{"compound": "underdense amorphous InGaZnO4 of density 5.24 g/cm³", "system": "O atom (of a hydroxyl; neighbours Zn at 1.99 Å (which has 4 O), In at 2.19 Å (4 O); H at 0.968 Å; 0.97 Å from the defect) at interstitial H (charge -1; as a hydroxyl; nearest metals In at 2.6 Å, Zn at 2.6 Å, Ga at 3.0 Å, Ga at 3.0 Å and Ga at 3.1 Å)", "method": "r2SCAN", "remark": "not checked against measurements; a learned potential made the glass; metals trap two of the electrons, and in HSE06 such forms are almost never as stable as charge +1; without the cell's charged background, about 0.2 eV higher per unit of positive charge; with the core hole its sign may differ", "initial-state O 1s core-level shift (CLS) from the mean O binding energy in the defect-free film [eV]": 0.28, "initial-state O 1s core-level binding energy shift relative to the same atom in the defect-free structure [eV]": 0.75}